DFT results

* a-Si3N4 slab terminated by NH2 (4.3 nm⁻²) and NH (4.3 nm⁻²), dimethylbis(methylcyclopentadienyl)hafnium adsorbed on a full inhibitor layer of acetic acid (bound by AcOH + NH2* → C2H3O2* + NH3; 4.3 per nm²), less one molecule per cell,, in-plane cell area 1.16 nm²: ωB97M-V//r²SCAN+rVV10 (remark: not checked against measurements; crowded by its periodic images; one patch of a glass that a learned potential made; the slab has a lower form) ΔE_ads for the molecularly adsorbed state (negative = stable) -1.13 eV
* bare TiN(100) surface, RuO4 adsorbed on a full inhibitor layer of HCOOH (bound by HCOOH → CHO2* + ½ H2; 5.6 per nm²), less one molecule per cell,, in-plane cell area 1.78 nm²: optB88-vdW//r²SCAN+rVV10 (remark: not checked against measurements) ΔE_ads for the molecularly adsorbed state (negative = stable) -4.17 eV
* bare tungsten(110), tetraisopropoxohafnium adsorbed on a full inhibitor layer of (dimethylamino)trimethylsilane (bound by SiMe3(NMe2) → SiC5H14N* + ½ H2; 2.0 per nm²), less one molecule per cell,, in-plane cell area 1.48 nm²: rev-vdW-DF2//r²SCAN+rVV10 (remark: not checked against measurements) ΔE_ads for the molecularly adsorbed state (negative = stable) -1.06 eV
* bare Ru(0001), RuO4 adsorbed on a full inhibitor layer of methanethiol (bound by MeSH → CH3S* + ½ H2; 6.3 per nm²), 1.57 nm² cell: r²SCAN+rVV10 (remark: not checked against measurements; the adsorbed precursor is ionized, so this holds only at about one per cell) ΔE_ads for the molecularly adsorbed state (negative = stable) -1.70 eV